Calculated properties

At the HISS level, Al on In's site near the interface of amorphous HfO2 on amorphous In2O3 (3.0 Å into the amorphous In2O3 from interface 1) (remark: one site in one model; the glass itself may hold the carrier; the same calculation in HSE06 missed its lab check) shows a (+2/0) charge transition level above the a-In$_2$O$_3$ VBM of 2.05 eV.